crystal; space group; method; remark; result
tetragonal MgBeHg₂S₄ (magnesium beryllium mercury sulfide); I4̄2m; GLLB-SC; -; m_h* (harmonic average over directions) 0.426 m0
SrBePH; P3m1; r2SCAN; -; m_h* (harmonic average over directions) 0.761 m0
monoclinic B₂Al₂PAs₃; Cm; r2SCAN; -; m_h* (harmonic average over directions) 0.310 m0
HfRhBi; F-43m; rSCAN; -; m_h* (harmonic average over directions) 0.243 m0
monoclinic YInF₄ (yttrium indium fluoride); C2/c; PBEsol; -; "m_h* (harmonic average over directions) 1.189 m0; shear modulus (VRH average) 14.36 GPa; Hill Young's modulus E_H 32.47 GPa; Poisson's ratio (Voigt–Reuss–Hill average) 0.131; polycrystalline longitudinal sound velocity 2.847 km s⁻¹"
tetragonal Ti₂Rh₂AsP; P4̄m2; PBEsol; -; "m_h* (harmonic average over directions) 0.595 m0; shear modulus (VRH average) 61.99 GPa; Hill Young's modulus E_H 166.9 GPa; C11 275.2 GPa; C12 113.2 GPa"
cubic SnHg₃S₄ (tin mercury sulfide); P4̄3m; r2SCAN; -; m_h* (harmonic average over directions) 0.917 m0
monoclinic Ca₄H₆BrCl; C2/m; LDA; -; m_h* (harmonic average over directions) 0.197 m0
tetragonal LuSbO₄; I4₁/a; r²SCAN+D3(BJ); doubtful; m_h* (harmonic average over directions) 2.740 m0
monoclinic MgGeSb₂O₈; C2/m; r²SCAN+D3(BJ)-ATM; doubtful; m_h* (harmonic average over directions) 1.400 m0
NaAlSTe; I212121; PBEsol; doubtful; m_h* (harmonic average over directions) 0.507 m0
orthorhombic YAgTeSe; Cmm2; r2SCAN; -; "m_h* (harmonic average over directions) 0.485 m0; frequency of the highest optical mode at Γ in the computed cell 183.4 cm-1; formation energy referenced to the P4̄21m phases of YAgSe₂ and YAgTe₂ 10.69 meV atom⁻¹"
tetragonal Cs₄Li₄Te₃S; I4mm; r2SCAN; -; m_h* (harmonic average over directions) 0.904 m0
KBeAs; P-6m2; r2SCAN; doubtful; m_h* (harmonic average over directions) 0.371 m0
triclinic NiSe₆Br₂; P1̄; rVV10; -; "m_h* (harmonic average over directions) 1.129 m0; shear modulus (VRH average) 10.84 GPa; Hill Young's modulus E_H 28.05 GPa; Poisson's ratio (Voigt–Reuss–Hill average) 0.293"
rhombohedral Mg₂InAl₃O₈ (magnesium indium aluminum oxide); R3̄m; r2SCAN; -; m_h* (harmonic average over directions) 1.759 m0
monoclinic Sn₂Bi₂Te₂S₃; Cm; HISS; -; m_h* (harmonic average over directions) 0.223 m0
hexagonal Zn₃SeTe₂; P6₃mc; r2SCAN; -; m_h* (harmonic average over directions) 0.277 m0
tetragonal NaLiSc₂Te₄ (sodium lithium scandium telluride); I4̄; r2SCAN; doubtful; m_h* (harmonic average over directions) 2.794 m0
trigonal In₂AlP₂As; P3m1; LDA; -; m_h* (harmonic average over directions) 0.143 m0
monoclinic BeGePAs; Cc; HSEsol+SOC; -; "m_h* (harmonic average over directions) 0.224 m0; shear modulus (VRH average) 66.18 GPa; Hill Young's modulus E_H 159.1 GPa; Poisson's ratio (Voigt–Reuss–Hill average) 0.202; polycrystalline longitudinal sound velocity 6.428 km s⁻¹; polycrystalline transverse sound velocity 3.927 km s⁻¹"
trigonal RbNaAg₂Se₂ (rubidium sodium silver selenide); P3̄m1; r2SCAN; -; m_h* (harmonic average over directions) 0.158 m0
monoclinic Al₃InS₄Se₂; Cm; r2SCAN; doubtful; m_h* (harmonic average over directions) 2.183 m0
monoclinic SrCaLaTaO₆; Cm; OFR2; -; m_h* (harmonic average over directions) 3.791 m0